HSE06 on r2SCAN geometries gives C_Si at the perfect screw dislocation in Si [Fd-3m] (Burgers vector 1/2⟨110⟩, line along ⟨110⟩, core structure: glide set, reconstructed with a double period, one defect per 15.4 Å of line) (remark: the same calculation in r2SCAN missed its lab check) a binding energy to the dislocation (positive if they attract, charge 0) of 0.29 eV.